Calculated properties

We ran DFT-r2SCAN on TiMn2Pt9 (P4/mmm) and found that its net spin moment is 0.78 Bohr magnetons per atom. We ran r2SCAN shifted to the HSE06 gap on Ca3Fe4P4 (I-43m, #217) and found that its static index of refraction (electronic only) is 4.41, its ε_inf is 19.5, its real refractive index (589 nm) is 3.29, its direct absorption edge (α = 1 μm⁻¹) is 1.15 eV, its calculated E_onset − Eg is 0.10 eV and its direct absorption edge (α = 10 μm⁻¹) is 1.19 eV. When Li4NiPd3O8 (C2/m, #12) is calculated with DFT-HSE06, the size of the largest magnetic moment inside any nickel atomic sphere is 1.71 μB. When Mn2GeTe2F2 (P-4m2, #115) is calculated with DFT-r2SCAN, the nearest-neighbour Mn–F distance is 2.27 Å and the nearest-neighbour Ge–Te distance is 2.83 Å. We ran DFT-HSE06 on CsCmMo2O8 (Pccm, #49) and found that its calculated smallest direct gap is 4.95 eV and its bandgap calculated with spin–orbit coupling (SOC) is 4.29 eV. We ran DFT-r2SCAN on W3NiP4 (Pm, #6) and found that its DOS at EF with SOC is 0.56 per eV per atom and its E_coh with spin-orbit coupling is 5.46 eV per atom. When Tl2PmYSe4 (P2/m, #10) is calculated with r2SCAN+rVV10, the n(Tl 6s) per atom summed over filled states is 1.9, the barycentre of the filled part of the Tl 6s band referenced to the valence band edge Ev is -4.93 eV, the n(Tl 6p) per atom summed over filled states is 0.9, the n(Pm 5d) per atom summed over filled states is 1.8, the n(Y 4d) per atom summed over filled states is 1.7 and the n(Se 4p) per atom summed over filled states is 4.7. We ran DFT-r2SCAN on LiBC4N4 (P-43m) and found that its VB1–VB2 splitting is 0.00 eV. When KBeScS3 (Cmcm) is calculated with r2SCAN + SOC, the valence-band spin-splitting energy is 0.00 meV, the linear-in-k valence-band spin-splitting parameter is 0.00 eV Å, the conduction-band spin splitting is 0.00 meV and the conduction band spin splitting parameter αc is 0.00 eV Å. When Ti4SnC2Sb (P-6m2, #187) is calculated with DFT-r2SCAN, the ε′(633 nm) is 0.70 and the imaginary part of the relative permittivity at 633 nm is 16. When MgGeF6 (Fm-3m, #225) is calculated with DFT-r2SCAN, the n(Ge 4s) per atom summed over filled states is 0.5, the barycentre of the filled part of the Ge 4s band referenced to the valence band edge Ev is -6.91 eV, the n(Ge 4p) per atom summed over filled states is 0.7, the barycentre of the filled part of the Ge 4p band referenced to the valence band edge Ev is -3.97 eV, the n(F 2p) per atom summed over filled states is 5.7 and the barycentre of the filled part of the F 2p band referenced to the valence band edge Ev is -1.72 eV. When CsKPdS2 (Imm2) is calculated with r2SCAN+rVV10, the density of states effective mass for electrons is 3.8 m_e, the effective conduction band density of states (300 K) is 1.9e+20 per cm³, the energy difference between the first and second conduction bands is 2.23 eV, the effective mass (holes) is 1.3 m_e, the hole DOS effective mass is 1.4 m_e and the Nv at 300 K is 4.3e+19 per cm³. When Y2ZnGa3 (Pmm2) is calculated with DFT-r2SCAN, the nearest-neighbour Zn–Ga distance is 2.46 Å, the first-neighbor distance r(Ga–Ga) is 2.50 Å and the nearest-neighbour Y–Ga distance is 3.10 Å. When RbBiHgI6 (P312, #149) is calculated with r2SCAN+rVV10, the absolute value of the nuclear quadrupole coupling constant of bismuth is 5.87 MHz, the highest-frequency Bi NQR line is 0.978 MHz, the EFG Vzz (I) is -34.4 ×10²¹ V/m², the iodine electric field gradient (EFG) asymmetry parameter is 0.57, the absolute value of the nuclear quadrupole coupling constant of iodine is 573 MHz and the highest-frequency I NQR line is 163 MHz. When Hf6CO (C2/m) is calculated with DFT-r2SCAN, the elastic constant C46 is -33.6 GPa. When Cs2Mg3SiAs4 (C222, #21) is calculated with r2SCAN+rVV10 shifted to the HSE06 gap, the static index of refraction (electronic only) is 2.62, the ε_inf is 6.86, the real refractive index (589 nm) is 3.02, the optical birefringence (λ → ∞) is 0.139, the Δn at 589 nm is 0.177 and the direct absorption edge (α = 1 μm⁻¹) is 2.10 eV.